First-principles data

Ge2Si (100) surface [Pmn2_1], 3.9 Å film, hydrogen-capped by rev-vdW-DF2 -> ionization energy 5.1 eV